vacant O site in amorphous In–Ta oxide (In:Ta = 5:1), mean of 3 O sites, each with 3 In + 1 Ta nearest neighbours
functional: HSE06
remark: a learned potential made the glass; not checked against measurements
lowest single-hop barrier (charge +2, the vacancy moves): 0.47 eV

hydrogen-occupied oxygen vacancy (one H) in a-In-W-Zn-O, metal atomic ratio In:W:Zn = 3:1:2, mean across sites
functional: DD-PBE0
remark: a learned potential made the glass; not checked against measurements
lowest single-hop barrier (charge +1, from H on metal to a hydroxyl): 1.09 eV
lowest single-hop barrier (charge +1, H moves among the metals): 1.28 eV